Calculated properties

AgCd<sub>3</sub> (space group #194) by DFT (r2SCAN) → shear modulus 26 GPa, modulus of elasticity in tension 70 GPa